Computed values

At the r2SCAN level, Y8Ru (space group No. 189) shows a ρ of 4.97 g/cc. According to r2SCAN, Ba2Au4AlSn3 (space group P-4m2) has a ρ of 9.47 g/cc. At the r2SCAN level, BaAuZn2Ga (space group Imm2) shows a ρ of 7.92 g/cc. According to r2SCAN, MnAgAu4 (space group No. 123) (remark: elastically unstable) has a ρ of 15.3 g/cc. According to r2SCAN, PuNiC2 (space group Amm2) has a ρ of 10.7 g/cc. At the r2SCAN+rVV10 level, CuGe2Te4 (space group P-42m) shows a ρ of 5.81 g/cc. According to r2SCAN+U, Cs3CeF6 (space group No. 225) has a ρ of 4.11 g/cc. At the r2SCAN level, Ta2W2O11 (space group No. 5) shows a ρ of 5.25 g/cc.